DFT results

r2SCAN meta-GGA run on triclinic AcNiPuS4 (P-1, #2) finished: nickel 3d occupation number per atom = 8.6, centroid of the occupied Ni 3d PDOS (E_VBM = 0) = -2.37 eV, actinium 6d occupation number per atom = 1.8, actinium 5f occupation number per atom = 0.4, centroid of the occupied Ac 5f PDOS (E_VBM = 0) = -2.73 eV, plutonium 6d occupation number per atom = 2.2
r2SCAN+U run on monoclinic Sr2InPuO6 (P21/c, #14) finished: plutonium 5f occupation number per atom = 4.6, centroid of the occupied Pu 5f PDOS (E_VBM = 0) = -1.61 eV, oxygen 2p occupation number per atom = 4.9, centroid of the occupied O 2p PDOS (E_VBM = 0) = -2.14 eV
r2SCAN+rVV10 run on monoclinic Cs6TeI2Br2 (C2/m, #12) finished: iodine 5p occupation number per atom = 5.8, centroid of the occupied I 5p PDOS (E_VBM = 0) = -2.25 eV, bromine 4p occupation number per atom = 5.8, centroid of the occupied Br 4p PDOS (E_VBM = 0) = -2.77 eV
r2SCAN+U run on double perovskite Pb2MnWO6 (Pnma, #62) finished: lead 6s occupation number per atom = 1.8, centroid of the occupied Pb 6s PDOS (E_VBM = 0) = -6.31 eV, lead 6p occupation number per atom = 0.9, centroid of the occupied Pb 6p PDOS (E_VBM = 0) = -3.76 eV, manganese 3d occupation number per atom = 5.1, centroid of the occupied Mn 3d PDOS (E_VBM = 0) = -2.37 eV
r2SCAN meta-GGA run on Ce3Tl (Pm-3m) finished: cerium 5d occupation number per atom = 2.2, mean energy of the filled cerium 5d states measured from the Fermi level = -1.22 eV, cerium 4f occupation number per atom = 1.2, mean energy of the filled cerium 4f states measured from the Fermi level = -0.35 eV, thallium 6s occupation number per atom = 1.3, mean energy of the filled thallium 6s states measured from the Fermi level = -6.53 eV
r2SCAN+U run on orthorhombic Ni3MoO4(TeO3)2 (P212121, #19) finished: tellurium 5p occupation number per atom = 1.9, centroid of the occupied Te 5p PDOS (E_VBM = 0) = -4.13 eV, oxygen 2p occupation number per atom = 5.0, centroid of the occupied O 2p PDOS (E_VBM = 0) = -2.93 eV
r2SCAN meta-GGA run on tetragonal La2Ag4Ga3Sn (P-4m2, #115) finished: gallium 4s occupation number per atom = 1.3, mean energy of the filled gallium 4s states measured from the Fermi level = -6.28 eV, gallium 4p occupation number per atom = 2.4, mean energy of the filled gallium 4p states measured from the Fermi level = -2.34 eV, tin 5s occupation number per atom = 1.4, mean energy of the filled tin 5s states measured from the Fermi level = -7.56 eV
r2SCAN meta-GGA run on zavaritskite (BiOF) (P4/nmm, #129) finished: bismuth 6s occupation number per atom = 1.8, centroid of the occupied Bi 6s PDOS (E_VBM = 0) = -7.79 eV, bismuth 6p occupation number per atom = 1.2, centroid of the occupied Bi 6p PDOS (E_VBM = 0) = -3.69 eV, oxygen 2p occupation number per atom = 5.0, centroid of the occupied O 2p PDOS (E_VBM = 0) = -2.18 eV